* monoclinic ZrPtS$_2$Se$_2$ (space group Pm, no. 6), two-dimensional (2D) nanosheet, 2-layer-thick film: HSE06@PBE (remark: doubtful) EA 5.27 eV
* Al3P2As (space group Imm2), (010) surface, 5.9 Å film: PBEsol EA 5.24 eV
* Sr3P4 (space group Fdd2), (010) surface, 8.6 Å film: PBEsol EA 2.22 eV
* HfSnO4 (space group Cmmm), (100) surface, 16.9 Å film: HSE06@PBE EA 5.50 eV
* trigonal Li$_2$SnN$_2$(10$\bar{1}$1) surface (space group P$\bar{3}$m1, no. 164), t$_{film}$ = 7.6 Å: PBE EA 2.66 eV
* monoclinic CoNbO$_4$(100) surface (space group C2/m, no. 12), t$_{film}$ = 11.5 Å: BLYP (remark: doubtful: the cells may differ in a second way, such as a distortion that only some of them made, so their differences needn't come from the stated change) EA 6.53 eV
* rhombohedral magnesium silicon nitride (MgSiN$_2$) (space group R$\bar{3}$m, no. 166), (11$\bar{2}$0) surface plane, t$_{film}$ = 7.1 Å: r2SCAN+rVV10 EA 2.59 eV
* tetragonal MgHg$_2$Te$_3$(100) surface (space group I$\bar{4}$m2, no. 119), t$_{film}$ = 4.6 Å: HSE06@PBE EA 3.53 eV
* Na2S (space group Pnma), (001) surface, 16.6 Å film: PBE EA 2.02 eV
* In3GaTe2Se2 (space group Cm), sheet, 2 layers: PBE+D3 (remark: doubtful) EA 4.49 eV
* rhombohedral TlInP$_2$(11$\bar{2}$0) surface (space group R3m, no. 160), t$_{film}$ = 10.7 Å: r2SCAN0 EA 4.07 eV
* zinc selenide (ZnSe), (110) slab, approximately 12 Å thick, with S on the outermost Se sites: WC EA 4.11 eV